Computed values

Formula, Symmetry, Case, Functional, Result
SnS, -, sheet, LDA, mean nearest-neighbor separation 2.546 Å; height difference Δz between the highest and lowest atoms 2.848 Å; lattice constant a 4.007 Å; unit-cell parameter b 4.036 Å; avg. NN distance at the S site (5 neighbors) 2.798 Å
ordered InP₀.₅As₀.₅, R3m, -, GFN1-xTB (tight binding), lowest ω_opt(Γ) (< 0 if imaginary) 28.84 1/cm